orthorhombic AsCa₃Sb (Pmmn, #59); r2SCAN+rVV10; mean Bader charge (Ca) 1.39 e; mean Bader charge (Sb) -2.08 e; mean Bader charge (As) -2.10 e
KCu2F5 (Imma); r2SCAN+U; mean Bader charge (K) 0.92 e; mean Bader charge (Cu) 1.40 e; mean Bader charge (F) -0.74 e
orthorhombic BaCu₂In₅ (Immm, #71); DFT (r2SCAN); quadrupole coupling size (Cu) 4.51 MHz; highest NQR line (Cu) 2.27 MHz
RbS2 (I-42d); r2SCAN+rVV10; energy above hull 24 meV/atom; cohesive energy 3.14 eV/atom; density 2.66 g/cm³